Calculated properties

When GeSiO3 (space group R-3) is calculated with HSE06+D3, the formation energy is -1.53 eV per atom.

When Gd4O4Se3 (space group Amm2) is calculated with r2SCAN, for its lowest face, the surface energy is 0.76 J/m².

When a (110)-oriented MgZnSnO4 surface (space group Imma) is calculated with DFT-r2SCAN, the surface energy is 1.27 J/m².

We ran DFT-HSE06 on LiGdTe2 (space group R-3m) and found that its calculated band gap is 1.60 eV.

When Re2N (space group P63/mmc) is calculated with DFT-PBEsol, the net magnetic moment is 0.00 μB per atom.

We ran r2SCAN+U on Gd3CuO6 (space group P-1) (temperature: 300) (remark: without scattering by spins) and found that its lattice thermal conductivity in its best direction at 300 K by the Boltzmann equation in r2SCAN+U is 4.05 W/(m K), its mean lattice thermal conductivity with one isotope of each element at 300 K by the Boltzmann equation in r2SCAN+U is 3.66 W/(m K), its lattice thermal conductivity along a at 300 K by the Boltzmann equation in r2SCAN+U is 4.03 W/(m K), its lattice thermal conductivity along b at 300 K by the Boltzmann equation in r2SCAN+U is 3.84 W/(m K) and its lattice thermal conductivity along c at 300 K by the Boltzmann equation in r2SCAN+U is 3.18 W/(m K).

We ran r2SCAN+rVV10 on defect chalcopyrite HgGa2Te4 (space group I-4) and found that its shear modulus is 19 GPa and its Young's modulus is 47 GPa.

We ran DFT-r2SCAN on Sr2La2O5 (space group C2/m) and found that its density is 5.70 g/cm³, its energy above competing phases is 137 meV/atom and its cohesive energy is 6.08 eV/atom.